compound, space group, theory, computed onset above band gap [eV], onset of direct absorption at 10 per μm [eV], efficiency of an ideal solar cell 0.5 μm thick by direct absorption [%]
OsBi2SrO8, No. 65, r2SCAN shifted to the HSE06 gap+SOC, 0.23, 0.77, 12.7